Simulation summary

tetragonal Ga1 Hf1 Rh2 (P4/mmm); r2SCAN; mean imaginary part of the interband dielectric function from 800 to 2500 nm 18
hexagonal Ca1 Ga2 Si2 Sr1 (P63/mmc); r2SCAN; electric field gradient Vzz at Sr 1.47 ×10²¹ V/m²; EFG asymmetry (Sr) 0.00; absolute value of eQV_zz/h at the strontium nucleus 10.9 MHz; highest-frequency Sr NQR line 1.81 MHz; electric field gradient Vzz at Ca 0.74 ×10²¹ V/m²; EFG asymmetry (Ca) 0.00
orthorhombic Fe3 Na1 O5 (Pnnm); r2SCAN+U; volume 10.8 Å3/atom
tetragonal Ga8 Rh1 Y2 (P4/mmm); r2SCAN; real part of the dielectric function at 633 nm -7.1; optical dielectric constant (imaginary part, 633 nm) 26
orthorhombic Ca1 Ga1 Sc1 (Pnma); r2SCAN; absolute value of eQV_zz/h at the scandium nucleus 7.65 MHz; highest-frequency Sc NQR line 1.60 MHz; electric field gradient Vzz at Ga -1.84 ×10²¹ V/m²; EFG asymmetry (Ga) 0.26; absolute value of eQV_zz/h at the gallium nucleus 7.61 MHz; highest-frequency Ga NQR line 3.85 MHz
orthorhombic Cu1 K1 S1 Se2 Th1 (Cmcm); r2SCAN+rVV10; formation energy -1.58 eV atom⁻¹
Sc7Rh2Se2 (Imm2); r2SCAN; bulk modulus K 89 GPa
triclinic Gd3 O24 Y13 (P1); r2SCAN; mean Gd Bader volume 15.2 Å³; mean Y Bader volume 13.0 Å³; mean O Bader volume 16.2 Å³